Task: estimate the r2SCAN+rVV10 result for PdSe (palladium(II) selenide) [P6$_{3}$/mmc, hexagonal] (remark: doubtful: it includes the strain energy of another functional's geometry).
Answer: formation energy -0.31 eV/atom

Task: estimate the DFT-PBE result for GeHfSiO$_{6}$ [P2, monoclinic] (remark: doubtful: it includes the strain energy of another functional's geometry).
Answer: formation energy -2.41 eV/atom

Q: What does DFT-PBE give for ordered Ge$_{0.75}$Si$_{0.25}$ [P3m1, trigonal] (remark: doubtful: it includes the strain energy of another functional's geometry)?
A: The formation energy is 0.05 eV/atom.

Task: estimate the PBE+D3(BJ) result for a freestanding sheet of SbGaSe$_{2}$Te [R3m, rhombohedral] (1L).
Answer: formation energy -0.21 eV/atom

Task: estimate the PET-OMat-S (machine-learned potential) result for ordered CoGe$_{0.4}$Si$_{0.6}$ [C2/m, monoclinic].
Answer: formation energy -0.25 eV/atom

Q: What does DFT-PBEsol give for YHfNi$_{4}$ [F-43m, cubic]?
A: The formation energy is -0.43 eV/atom.

Task: estimate the PBE+D3(BJ) result for ordered Sn$_{0.5}$Ge$_{0.5}$SeS [P2/m, monoclinic].
Answer: formation energy -0.35 eV/atom

Task: estimate the DFT-PBE result for α-vanadium pentoxide (remark: doubtful: it includes the strain energy of another functional's geometry).
Answer: formation energy -2.29 eV/atom
In experiments on it, the formation enthalpy is -370.6 kcal/mol (298.15 K).

Q: What does rSCAN give for ordered In$_{0.5}$Ga$_{0.5}$S [R3m, rhombohedral] (remark: doubtful: it includes the strain energy of another functional's geometry)?
A: The formation energy is -0.72 eV/atom.

Task: estimate the DFT-PBEsol result for ordered AlP$_{0.25}$Sb$_{0.25}$As$_{0.5}$ [Pm, monoclinic].
Answer: formation energy -0.36 eV/atom

Q: What does DFT-PBEsol give for Ba$_{4}$Pt$_{2}$LiAuAs$_{4}$ [Imm2, orthorhombic]?
A: The formation energy is -0.97 eV/atom.

Task: estimate the DFT (LDA) result for Sc$_{2}$Ge$_{2}$Se$_{5}$ [P-3m1, trigonal].
Answer: formation energy -1.03 eV/atom

Task: estimate the optB88-vdW result for rhombohedral perovskite lanthanum aluminate.
Answer: formation energy -3.68 eV/atom
In the lab, it shows a formation enthalpy of -3588 kJ/mol for La2Al2O6, or -3.7185 eV/atom (298 K).

Task: estimate the DFT (LDA) result for ordered Sn$_{0.25}$Ge$_{0.25}$Si$_{0.5}$O$_{2}$ [P3, trigonal] (remark: doubtful: it includes the strain energy of another functional's geometry).
Answer: formation energy -2.29 eV/atom

Q: What does DFT-PBE give for Ta2Co [I4/mcm]?
A: The formation energy is -0.25 eV/atom.

Task: estimate the WC result for CrFeN$_{2}$ [P3m1, trigonal].
Answer: formation energy -0.33 eV/atom